Simulation summary

formula	symmetry	system	functional	result
Sb₃AsS₆	Pmc2₁	chlorine incorporated on the sulfur sublattice	r²SCAN+rVV10, against HSE06's band edges	deepest defect energy level (above the VBM or below the CBM, whichever is closer) 0.13 eV; dopant donor ionization energy E_C − E_D 0.13 eV; defect acceptor level above the valence band edge 1.32 eV
KSO₂Br	Pmmn	nitrogen incorporated on the oxygen sublattice	r²SCAN+rVV10, against HSE06's band edges	deepest defect energy level (above the VBM or below the CBM, whichever is closer) 1.33 eV; defect acceptor level above the valence band edge 1.33 eV; classical capture barrier 0.07 eV; acceptor PL peak energy 0.49 eV
SnZrO₄	Cmmm	iron interstitial	r²SCAN, against HSE06's band edges	deepest defect energy level (above the VBM or below the CBM, whichever is closer) 1.92 eV
Al₂GaP₃	Cc	silver incorporated on the gallium sublattice	r²SCAN, against HSE06's band edges	deepest defect energy level (above the VBM or below the CBM, whichever is closer) 0.97 eV